compound & symmetry & functional & result \\
\hline
Cs3IBr & P21/m & r2SCAN+rVV10 & Cs–Br nearest-neighbor distance 3.63 angstrom; Cs–I nearest-neighbor distance 3.82 angstrom \\
SrRuIrGa2 & I-4m2 & r²SCAN & Ir–Ga nearest-neighbor distance 2.47 angstrom; Ru–Ga nearest-neighbor distance 2.47 angstrom; Sr–Ga nearest-neighbor distance 3.33 angstrom \\
Cr5Se8 & C2/m & r²SCAN & Cr–Se nearest-neighbor distance 2.46 angstrom \\
Y2MgMnO6 & P21/c & r2SCAN+U & Mn–O nearest-neighbor distance 1.90 angstrom; Mg–O nearest-neighbor distance 2.03 angstrom; Y–O nearest-neighbor distance 2.24 angstrom \\
CdRuCl6 & C2/m & r2SCAN+rVV10 & Ru–Cl nearest-neighbor distance 2.33 angstrom; Cd–Cl nearest-neighbor distance 2.64 angstrom \\
Sr2TmBiO6 & R-3 & r²SCAN & Bi–O nearest-neighbor distance 2.09 angstrom; Tm–O nearest-neighbor distance 2.19 angstrom; Sr–O nearest-neighbor distance 2.51 angstrom \\
CaScZrPt2 & I-4m2 & r²SCAN & NN Pt–Pt separation 2.60 angstrom; Sc–Pt nearest-neighbor distance 2.70 angstrom; Zr–Pt nearest-neighbor distance 2.70 angstrom; Ca–Pt nearest-neighbor distance 3.47 angstrom \\
ordered Hf0.5Ti0.5Fe & Cmcm & r²SCAN & Ti–Fe nearest-neighbor distance 2.57 angstrom; Hf–Fe nearest-neighbor distance 2.60 angstrom \\